CaTiSiO5 (C2/c), (110) surface, ending in O over CaSiO; DFT-r2SCAN; outer atoms move out from slab middle (O) -0.35 Å
AuCaAs (P6₃/mmc), (0001) surface, outermost layer half a layer of Ca, subsurface AuAs; DFT-r2SCAN; outer atoms move out from slab middle (Ca) -0.49 Å
scandium carbodiimide (R-3c), (11-20) surface, outermost layer CN₄, subsurface 2 C; DFT-r2SCAN; outer atoms move out from slab middle (C) 0.00 Å
AlCa₃Sb₃ (Pnma), (0 0 1) surface, outermost layer Ca, subsurface CaSb; r2SCAN+rVV10; outer atoms move out from slab middle (Ca) -0.42 Å
Fe10Si (C2/m), (010) surface, ending in Fe10Si over Fe10Si; DFT-r2SCAN; outer atoms move out from slab middle (Fe) -0.01 Å; outer atoms move out from slab middle (Si) -0.05 Å
Sn₃Sc (Cmcm), (1 1 0) surface, outermost layer Sn, subsurface Sn, Sn and Sc; DFT-r2SCAN; outer atoms move out from slab middle (Sn) -0.32 Å
SrRh2Ge2 (I4/mmm), (101) surface, ending in half a plane of Sr over Rh; DFT-r2SCAN; outer atoms move out from slab middle (Sr) -0.12 Å
LaPO4 (P21/c), (001) surface, ending in half a plane of O over La; DFT-r2SCAN; outer atoms move out from slab middle (O) 0.65 Å
K₃SbSe₃ (P2₁3), (2 1 0) surface, outermost layer Sb, subsurface K and Se; r2SCAN+rVV10; outer atoms move out from slab middle (Sb) 0.36 Å
W6Fe6C (Fd-3m), (100) surface, ending in half a plane of Fe over 2 Fe and W; DFT-r2SCAN; outer atoms move out from slab middle (Fe) -0.07 Å
PdBi₂Li₈O₁₀ (C2/m), (2 0 -5) surface, outermost layer PdBi2Li8O10, subsurface PdBi2Li8O10; DFT-r2SCAN; outer atoms move out from slab middle (Pd) -0.09 Å
arsenic triselenide (C2/m), (1 0 0) surface, outermost layer Se, subsurface As; r2SCAN+rVV10; outer atoms move out from slab middle (Se) 0.01 Å
BaLa2S4 (Pnma), (100) surface, ending in Ba over S; r2SCAN+rVV10; outer atoms move out from slab middle (Ba) -0.27 Å
Y3Ni4B4C3 (I4/mmm), (001) surface, ending in YC over B, 2 Ni, B, YC and B; DFT-r2SCAN; outer atoms move out from slab middle (Y) 0.01 Å; outer atoms move out from slab middle (C) 0.03 Å
La2Rh3Ir (R-3m), (01-12) surface, ending in half a plane of Rh over La; DFT-r2SCAN; outer atoms move out from slab middle (Rh) -0.22 Å
CeFe2Al10 (Cmcm), (111) surface, ending in half a plane of Fe over Al; DFT-r2SCAN; outer atoms move out from slab middle (Fe) -0.16 Å
Co₂₁Ge₂B₆ (Fm-3m), (1 0 0) surface, outermost layer half a layer of Ge, subsurface B; DFT-r2SCAN; outer atoms move out from slab middle (Ge) -0.20 Å
ScMgPt2Ga4 (Amm2), (100) surface, ending in half a plane of MgPt over Ga; DFT-r2SCAN; outer atoms move out from slab middle (Mg) -0.41 Å; outer atoms move out from slab middle (Pt) -0.66 Å
AlGaSe₃ (Cc), (0 1 0) surface, outermost layer half a layer of Ga₂Se₂, subsurface AlSe₂; r2SCAN+rVV10; outer atoms move out from slab middle (Se) -0.15 Å; outer atoms move out from slab middle (Ga) -1.14 Å
Sn₂Au₇Rb₄ (R-3m), (01-12) surface, outermost layer Au, subsurface 2 Rb; DFT-r2SCAN; outer atoms move out from slab middle (Au) -0.08 Å
double perovskite TaCrCa₂O₆, (1 0 -1) surface, outermost layer 2 O, subsurface O; r2SCAN+U; outer atoms move out from slab middle (O) -0.22 Å
MnNiSe₂ (P-3m1), (10-12) surface, outermost layer Se, subsurface NiMn; DFT-r2SCAN; outer atoms move out from slab middle (Se) -0.04 Å
CsSb₂F₇ (C2/c), (1 1 -1) surface, outermost layer F, subsurface F; DFT-r2SCAN; outer atoms move out from slab middle (F) -0.12 Å
SnSrS₃ (Pnma), (0 0 1) surface, outermost layer S, subsurface Sn; DFT-r2SCAN; outer atoms move out from slab middle (S) -0.26 Å